When LiAuF4 (I4/mcm) is calculated with r2SCAN+rVV10, the calculated band gap is 2.29 eV.
When monoclinic LiSi2P5 (P2_1/m, No. 11) is calculated with r2SCAN+rVV10, the calculated band gap is 1.04 eV.
When rhombohedral CaGeO3 (R-3c, No. 167) is calculated with DD-r2SCANH with spin-orbit coupling, the calculated band gap is 4.86 eV.
We ran r2SCAN+U on rhombohedral Ni2CoTeO6 (R3, No. 146) and found that its calculated band gap is 2.21 eV.